First-principles data

Crystal, Symmetry, System, expt., Theory, Remark, Result
Ge2HfSiN4O2, P1, -, -, SevenNet-l3i5 (machine-learned potential), -, volume 15.1 Å³/atom
cubic TiC, -, "neutral C self-interstitial (C_i), periodic cell with 32 atoms", -, DFT-PBEsol, -, displacement d_max of the most displaced host atom 0.418 angstrom
LiAgCo2O4 (lithium silver cobalt oxide), C2/m, "(0 1 0) surface, thickness t = 4.3 Å", -, DFT-PBE, doubtful: it includes the strain energy of another functional's geometry, surface energy per unit area 1.34 J m⁻²
SC16 GaAs(1 1 0), -, thickness t = 7.3 Å, "GaAs (F-43m): surface energy = 0.76 J/m² ((110) face, fracture surface energy)", PET-OMAD-S+D3(BJ) (machine-learned potential), "doubtful: the cells may differ in a second way, such as a distortion that only some of them made, so their differences needn't come from the stated change", surface energy per unit area 0.95 J m⁻²
A15 Nb3Ge, -, "neutral Nb monovacancy (V_Nb), periodic cell with 32 atoms", -, DFT-r2SCAN, "doubtful: the average over energy may be far from the value at the Fermi level itself, and can even change the other way", density of states N(E) averaged over approximately EF ± 0.4 eV 0.867 states/eV per atom
intermetallic CoCu3(1 1 1), Pm-3m, thickness t = 4.1 Å, -, DFT-PBEsol, -, magnetic moment per atom 0.43 μB per atom
Zr5Al2C3 (zirconium aluminum carbide), R-3m, "neutral C monovacancy (V_C) (site 2 of 2), 30-atom supercell, elemental reference states", -, DFT-PBEsol, -, E_form 3.07 eV
Sc3Y2N5 (scandium yttrium nitride), I4/mmm, "neutral N monovacancy (V_N) (next to 1 Sc and 5 Y), 50-atom supercell, elemental reference states", -, r²SCAN+D3(BJ), doubtful: it includes the strain energy of another functional's geometry, E_form 3.85 eV
ordered Al0.5Ga0.5N(11-20), P3m1, thickness t = 6.3 Å, -, DFT-PBE, doubtful: it includes the strain energy of another functional's geometry, surface energy per unit area 2.00 J m⁻²
ordered W0.5Mo0.5O3, Pmn2_1, "nanosheet, 1 layer thick", -, rVV10, -, me* 0.53 m_e
intermetallic TiWAl6(0 1 0), C2/m, thickness t = 7.6 Å, -, MACE-MPA-0 (machine-learned potential), -, surface energy per unit area 1.81 J m⁻²
face-centered cubic Cu(1 1 1), -, thickness t = 12.6 Å, -, PW91, -, density of states N(E) averaged over approximately EF ± 0.2 eV 0.322 states/eV per atom